Simulation summary

| Compound | Space group | System | Theory | Remark | Result |
|---|---|---|---|---|---|
| monoclinic HfO2 | P21/c | W on Hf's site, net spin 2 μB at charge -2 and 1 μB at charge -3, in a metastable form at charge -2 | HISS | one charge is never the lowest (negative U); the same atoms are lower as another defect; from an extrapolated curve; such values missed their lab check | lattice relaxation energy in charge state -3, starting from the relaxed structure of charge state -2 3.08 eV |
| C (carbon) | Fd3̄m | Os at a substitutional site, net spin 1 μB at charge +1 and 0 μB at charge 0 | DD-r2SCAN | such values missed their lab check | lattice relaxation energy in charge state +1, starting from the relaxed structure of charge state 0 0.05 eV; Huang-Rhys parameter for charge state +1, from the relaxed geometry of charge state 0 0.48; effective phonon frequency ħΩ for charge state +1 in the +1/0 configuration coordinate diagram 96 meV; lattice relaxation energy in charge state 0, starting from the relaxed structure of charge state +1 0.05 eV; Huang-Rhys parameter for charge state 0, from the relaxed geometry of charge state +1 0.50; effective phonon frequency ħΩ for charge state 0 in the +1/0 configuration coordinate diagram 101 meV |
| InGaZnO₄ (IGZO) | P2/m | Sb dopant on a Ga site, with its cations ordered, net spin 0 μB at charge +2 and 1 μB at charge +1 | DD-r2SCAN | one charge is never the lowest (negative U); from an extrapolated curve; such values missed their lab check | lattice relaxation energy in charge state +1, starting from the relaxed structure of charge state +2 1.15 eV; Huang-Rhys parameter for charge state +1, from the relaxed geometry of charge state +2 38 |
| beta-silicon nitride | - | As dopant on a Si site, net spin 1 μB at charge 0 and 0 μB at charge -1, in a metastable form at charge 0 | r2SCAN | it has rearranged away from the named sites; one charge is never the lowest (negative U); such values missed their lab check | lattice relaxation energy in charge state 0, starting from the relaxed structure of charge state -1 0.76 eV; Huang-Rhys parameter for charge state 0, from the relaxed geometry of charge state -1 9.8; effective phonon frequency ħΩ for charge state 0 in the 0/-1 configuration coordinate diagram 67 meV; lattice relaxation energy in charge state -1, starting from the relaxed structure of charge state 0 0.89 eV; Huang-Rhys parameter for charge state -1, from the relaxed geometry of charge state 0 11; effective phonon frequency ħΩ for charge state -1 in the 0/-1 configuration coordinate diagram 76 meV |
| 4H-SiC | P63mc | interstitial Pt, net spin 1 μB at charge +1 and 0 μB at charge 0 | r2SCAN | such values missed their lab check | lattice relaxation energy in charge state +1, starting from the relaxed structure of charge state 0 0.37 eV; Huang-Rhys parameter for charge state +1, from the relaxed geometry of charge state 0 11; effective phonon frequency ħΩ for charge state +1 in the +1/0 configuration coordinate diagram 27 meV; lattice relaxation energy in charge state 0, starting from the relaxed structure of charge state +1 0.56 eV; Huang-Rhys parameter for charge state 0, from the relaxed geometry of charge state +1 12; effective phonon frequency ħΩ for charge state 0 in the +1/0 configuration coordinate diagram 41 meV |
| diamond cubic silicon | - | Y at a substitutional site, net spin 1 μB at charge 0 and 0 μB at charge -1 | r2SCAN | such values missed their lab check | lattice relaxation energy in charge state 0, starting from the relaxed structure of charge state -1 0.13 eV; Huang-Rhys parameter for charge state 0, from the relaxed geometry of charge state -1 16; effective phonon frequency ħΩ for charge state 0 in the 0/-1 configuration coordinate diagram 8 meV; lattice relaxation energy in charge state -1, starting from the relaxed structure of charge state 0 0.18 eV; Huang-Rhys parameter for charge state -1, from the relaxed geometry of charge state 0 19; effective phonon frequency ħΩ for charge state -1 in the 0/-1 configuration coordinate diagram 9 meV |
| sapphire (aluminum oxide) | - | P dopant on an O site, net spin 1 μB at charge 0 and 0 μB at charge -1 | DD-r2SCAN | such values missed their lab check | lattice relaxation energy in charge state 0, starting from the relaxed structure of charge state -1 1.23 eV; Huang-Rhys parameter for charge state 0, from the relaxed geometry of charge state -1 16; effective phonon frequency ħΩ for charge state 0 in the 0/-1 configuration coordinate diagram 66 meV; lattice relaxation energy in charge state -1, starting from the relaxed structure of charge state 0 1.25 eV; Huang-Rhys parameter for charge state -1, from the relaxed geometry of charge state 0 16; effective phonon frequency ħΩ for charge state -1 in the 0/-1 configuration coordinate diagram 67 meV |
| wurtzite aluminum nitride | P6₃mc | interstitial C atom, net spin 1 μB at charge +1 and 2 μB at charge 0 | r2SCAN | the spin is unsure; such values missed their lab check | lattice relaxation energy in charge state +1, starting from the relaxed structure of charge state 0 1.06 eV; Huang-Rhys parameter for charge state +1, from the relaxed geometry of charge state 0 18; effective phonon frequency ħΩ for charge state +1 in the +1/0 configuration coordinate diagram 54 meV; lattice relaxation energy in charge state 0, starting from the relaxed structure of charge state +1 0.98 eV; Huang-Rhys parameter for charge state 0, from the relaxed geometry of charge state +1 15; effective phonon frequency ħΩ for charge state 0 in the +1/0 configuration coordinate diagram 59 meV |
| α-quartz silicon dioxide | - | Br dopant on an O site, net spin 1 μB at charge 0 and 0 μB at charge -1 | DD-r2SCAN | such values missed their lab check | lattice relaxation energy in charge state 0, starting from the relaxed structure of charge state -1 2.85 eV; Huang-Rhys parameter for charge state 0, from the relaxed geometry of charge state -1 120; effective phonon frequency ħΩ for charge state 0 in the 0/-1 configuration coordinate diagram 21 meV; lattice relaxation energy in charge state -1, starting from the relaxed structure of charge state 0 1.95 eV; Huang-Rhys parameter for charge state -1, from the relaxed geometry of charge state 0 67; effective phonon frequency ħΩ for charge state -1 in the 0/-1 configuration coordinate diagram 25 meV |
| zinc-blende Si₀.₅Ge₀.₅ | - | interstitial Fe atom, an ordered alloy, net spin 3 μB at charge +1 and 2 μB at charge 0 | DD-r2SCAN | such values missed their lab check | lattice relaxation energy in charge state +1, starting from the relaxed structure of charge state 0 0.11 eV; Huang-Rhys parameter for charge state +1, from the relaxed geometry of charge state 0 5.8; effective phonon frequency ħΩ for charge state +1 in the +1/0 configuration coordinate diagram 20 meV; lattice relaxation energy in charge state 0, starting from the relaxed structure of charge state +1 0.12 eV; Huang-Rhys parameter for charge state 0, from the relaxed geometry of charge state +1 5.7; effective phonon frequency ħΩ for charge state 0 in the +1/0 configuration coordinate diagram 20 meV |
| hexagonal gallium(III) nitride | - | N vacancy complexed with a Sc dopant on a Ga site, net spin 0 μB at charge +3 and 1 μB at charge +2, in a metastable form at charge +2 | HSE06 | the pair isn't bound at some charges; such values missed their lab check | lattice relaxation energy in charge state +3, starting from the relaxed structure of charge state +2 0.96 eV; lattice relaxation energy in charge state +2, starting from the relaxed structure of charge state +3 1.07 eV |
| sinoite (disilicon dinitride oxide) | - | O vacancy, net spin 0 μB at charge 0 and 1 μB at charge -1 | HSE06 | such values missed their lab check | lattice relaxation energy in charge state 0, starting from the relaxed structure of charge state -1 1.03 eV; Huang-Rhys parameter for charge state 0, from the relaxed geometry of charge state -1 15; effective phonon frequency ħΩ for charge state 0 in the 0/-1 configuration coordinate diagram 59 meV; lattice relaxation energy in charge state -1, starting from the relaxed structure of charge state 0 0.95 eV; Huang-Rhys parameter for charge state -1, from the relaxed geometry of charge state 0 14; effective phonon frequency ħΩ for charge state -1 in the 0/-1 configuration coordinate diagram 61 meV |
| As2Se3 | C2/m | Cu on As's site, on the 4i site with 6 Se neighbours at a mean 2.68 Å | r2SCAN+rVV10 with HSE06 band edges | unreliable, as a larger cell changes the relaxation energy greatly; this method missed its lab check on levels | Franck–Condon relaxation energy on hole trapping by the -2 charge state 0.13 eV; mean phonon energy of the q → q + 1 hole-capture transition with q = -2 14 meV |
| baddeleyite (zirconium dioxide) | - | S dopant on an O site, on the O site with 3 Zr neighbours at a mean 2.09 Å, net spin 0 μB at charge 0 and 1 μB at charge -1 | HISS | from an extrapolated curve; such values missed their lab check | lattice relaxation energy in charge state -1, starting from the relaxed structure of charge state 0 0.68 eV; Huang-Rhys parameter for charge state -1, from the relaxed geometry of charge state 0 14 |
| monoclinic gallium(III) oxide | - | interstitial C atom, net spin 1 μB at charge +3 and 0 μB at charge +2, in a metastable form at charge +2 | r2SCAN | one charge is never the lowest (negative U); from an extrapolated curve; such values missed their lab check | lattice relaxation energy in charge state +2, starting from the relaxed structure of charge state +3 1.76 eV |
| HfSiO4 | I41/amd | Al on Si's site, net spin 1 μB at charge 0 and 0 μB at charge -1 | HSE06 | the same atoms are lower as another defect; from an extrapolated curve; such values missed their lab check | lattice relaxation energy in charge state 0, starting from the relaxed structure of charge state -1 1.05 eV; Huang-Rhys parameter for charge state 0, from the relaxed geometry of charge state -1 30 |